Computed values

Li2LaYTe4 (P2/m); HSE06 hybrid DFT; theoretical largest eigenvalue gap in the neighborhood of the Fermi level 1.588 eV; theoretical energy separation between the highest filled and lowest empty states 1.588 eV
Cd7ZnS5Se3 (P3m1, No. 156), P-on-Se substitution (PSe) (site 1 of 3), 1-in-9 replacement; HSE06 hybrid DFT; theoretical largest eigenvalue gap in the neighborhood of the Fermi level 1.345 eV; theoretical energy separation between the highest filled and lowest empty states 0.000 eV